Calculations on Au4In2SnSb (Pmm2) with MS0 yield a volume per atom of 21.0 Å³/atom.
With DFT-PBEsol, we obtain for RbTlLiMnH6 (P3m1) a volume per atom of 13.1 Å³/atom.
Calculations on Sb replacing As (4-fold site) in Ca2Cu4GeAs3 (C222) (site fraction 1/9) with DFT-HSE06 yield a DOS near E_F (about ±0.4 eV) of 0.201 states/eV per atom.
With DFT-HSE06, we obtain for the (110) surface plane of Fe2Ir (C2/m) (7.9 Å thick film) a work function of 4.30 eV.